ordered Cd₀.₅Zn₀.₅Te (P3m1) (-0.75% biaxial strain in the (0001) plane) was studied in PBE, where its lowest zone-center optical phonon frequency (negative if imaginary) equals 30.85 cm-1.
SnHgLiSb₂ (P4̄m2) was studied in PET-OMat-S (machine-learned potential), where its lowest zone-center optical phonon frequency (negative if imaginary) equals 25.72 cm-1.
PbSiP₂ (P3m1) was studied in LDA, where its lowest zone-center optical phonon frequency (negative if imaginary) equals 59.50 cm-1.
VTi (Cmmm) (on the lattice of TiNb) was studied in PBEsol, where its lowest zone-center optical phonon frequency (negative if imaginary) equals -69.98 cm-1.